Simulation summary

With PBE+D3(BJ), we obtain for HfSn3S7Se (Pm) a formation energy per atom of -0.8 eV atom⁻¹.